Simulation summary

| Crystal | System | Theory | Mean Born effective charge on Hf atoms [e] | Mean Born effective charge on Zr atoms [e] | Mean Born effective charge on O atoms [e] | Mean Born effective charge on N atoms [e] |
|---|---|---|---|---|---|---|
| polar orthorhombic (Pca21) Hf0.5Zr0.5O2 with N on 3.12% of the anion sites and compensating vacancies on 1.56% of the O sites | (111) film at 0% biaxial strain, one quasi-random Hf16Zr16O61N2 cell | r2SCAN+rVV10 | 5.21 | 5.28 | -2.65 | -3.11 |